Simulation summary

ZrScN2 (No. 123)
functional: r²SCAN+rVV10
elongation of the equilibrium morphology: 1.03
flatness of the Wulff construction: 1
average surface energy of the equilibrium crystal shape: 1.777 J/m^2
formation energy E_f of 5 nm NPs: -1.994 eV atom⁻¹
degree of sphericity of the equilibrium crystal habit: 0.81

Sr4Hf3GeO12 (P-1)
functional: r2SCAN
clamped-ion permittivity ε∞ computed with the r2SCAN functional: 4.08

Ag2Ba2Te3 (No. 166)
functional: r²SCAN+rVV10
mass density: 6.06 g/cc
formation energy ΔEcp relative to the most competing phases: 30 meV per atom
crystal binding energy relative to isolated atoms: 3.84 eV atom⁻¹

HfFeAl (Cmcm)
functional: r2SCAN
average energy of a set of vacancies: 2.61 eV